Calculated properties

Sr2Mg4Sn3Bi [#115]; r²SCAN; Sr 4d projected DOS at the Fermi level (states/eV per Sr atom) 0.045; Sn 5s projected DOS at the Fermi level (states/eV per Sn atom) 0.012; Sn 5p projected DOS at the Fermi level (states/eV per Sn atom) 0.19; Bi 6s projected DOS at the Fermi level (states/eV per Bi atom) 0.035; Bi 6p projected DOS at the Fermi level (states/eV per Bi atom) 0.22
Zr2Co5B4 [#69]; r²SCAN; Zr 4d projected DOS at the Fermi level (states/eV per Zr atom) 0.68; Co 3d projected DOS at the Fermi level (states/eV per Co atom) 0.49; B 2p projected DOS at the Fermi level (states/eV per B atom) 0.11